Compound; Symmetry; Method; net magnetic moment μ [μB per atom]
Sc₂CuS; #63; r2SCAN+rVV10; 0.00